DFT results

the gas-phase reaction SeMe(OEt) → SeMe + OEt was studied in PBE0-D3(BJ), where its Se-O distance to the leaving ligand in the reactant equals 1.796 Å, its total Wiberg-Mayer bond order to the leaving ligand equals 0.87, its relaxed force constant of the bond that breaks equals 346 N/m, its Bader charge on the leaving ligand in the reactant equals -0.49 e and its electronic dissociation energy to unrelaxed fragments equals 245 kJ/mol.